Ba4ZnSi3 in Pmm2 by DFT-r2SCAN => density 4.36 g/cc, energy relative to competing phases 48 meV atom⁻¹, total density of states (TDOS) at E_F 0.29 per eV per atom
Rb2S5 in P212121, no. 19 by diffusion Monte Carlo on cohesion (with LDA's fixed nodes) => DMC atomization energy per atom 2.99 eV/atom
GaSr2GeN in P21/m, no. 11 by DFT-r2SCAN => bulk modulus K 53 GPa
(111) Ni3Y4C5 surface in C2/m, no. 12, without spin polarization by DFT-r2SCAN => work function 2.80 eV
(30-1) Sn2Cd2As3P surface in C2, no. 5 by r2SCAN+rVV10 => surface energy σ 0.73 J/m2
In4SnSe8 in R3m by r2SCAN+rVV10 => E_f -0.61 eV/atom
FeMn3Ge4 in R3, no. 146, double counting: fixed, bands: pbesol, kelvin: 600 by PBEsol+DMFT at 600 K with a fixed double counting => magnetic-ion PDOS normalized to the total DOS at the poorer DMFT gap edge (0 when the gap is absent or determined by a wide band) 0.00 %, mean long-time local moment on manganese in dynamical mean-field theory 1.91 μB
Sc2GeSe in R-3m, no. 166 by derived from r2SCAN and from the RPA on formation and cohesion (on r2SCAN's orbitals) => ΔE_f(RPA) − ΔE_f(DFT) 0.064 eV/atom